DFT results

* La11Se12S4 (P-4), (001) surface: r2SCAN adsorption energy of whole NH3 in r2SCAN -0.91 eV